Computed values

Task: estimate the HSE06 result for the vacancy-Cl pair (V_Al–Cl_O) in alpha-Al2O3 (charge -1, spin 1/2, about C1 symmetry, nucleus: Al with 6 O at 1.82 to 2.00 Å, 1.88 Å from the atom with the most spin).
Answer: quadrupole coupling constant CQ(²⁷Al) -2.55 MHz, η_EFG 0.84, net spin within the atom's Voronoi cell -0.004 electrons, PAW-sphere s spin population of the atom -0.002 electrons and net p-electron spin within the atom's projector augmented-wave sphere -0.004 electrons

Task: estimate the r2SCAN on HSE06 geometries result for interstitial O in wurtzite AlN (P63mc) (charge -1, spin 1/2, about Cs symmetry, nucleus: Al with 1 O at 1.73 Å and 3 N at 1.88 Å, 3.14 Å from the atom with the most spin) (remark: this charge is never the stable one).
Answer: quadrupole coupling constant CQ(²⁷Al) 10.5 MHz and net spin within the atom's Voronoi cell 0.000 electrons

Q: What does DD-PBE0 on HSE06 geometries give for the Cu-Al pair (Cu_i–Al_Si) in quartz (SiO2) (P3221) (charge -1, spin 1/2, about C2 symmetry, nucleus: Al with 4 O at 1.69 to 1.75 Å, part of the defect, 2.7 Å from the atom with the most spin) (remark: this charge is never the stable one)?
A: The quadrupole coupling constant CQ(²⁷Al) is -7.81 MHz and the net spin within the atom's Voronoi cell is 0.001 electrons.

Q: What does DD-PBE0 on HSE06 geometries give for Al on Si's site next to interstitial Cr in diamond cubic Si (Fd-3m) (charge +1, spin 2, about Cs symmetry, nucleus: Al with 4 Si at 2.36 to 2.55 Å and 1 Cr at 2.48 Å, part of the defect, 2.48 Å from the atom with the most spin)?
A: The quadrupole coupling constant CQ(²⁷Al) is -17.1 MHz and the net spin within the atom's Voronoi cell is 0.010 electrons.